Calculated properties

Ba$_{3}$Pt$_{3}$Ga (P$\bar{1}$, No. 2), La at the Ba position (next to 2 Ga and 6 Pt), substituted fraction x = 1/12
functional: HSE06
electronic DOS in a window of about ±0.4 eV centered on the Fermi energy: 0.391 states/eV per atom

W$_{3}$MoGe$_{4}$Si$_{4}$ (P4mm, No. 99), neutral Ge monovacancy (next to 1 Ge, 4 Si and 5 W), 48-atom supercell
functional: PBEsol
electronic DOS in a window of about ±0.4 eV centered on the Fermi energy: 0.250 states/eV per atom

Sc$_{4}$Pd$_{2}$AuAg (R$\bar{3}$m, No. 166), neutral Pd on the Au site, 32-atom supercell
functional: r2SCAN
electronic DOS in a window of about ±0.4 eV centered on the Fermi energy: 0.716 states/eV per atom

TiPdGe (P-62m), Hf substituting for Ti, 11.1% Hf
functional: r2SCAN
electronic DOS in a window of about ±0.4 eV centered on the Fermi energy: 0.554 states/eV per atom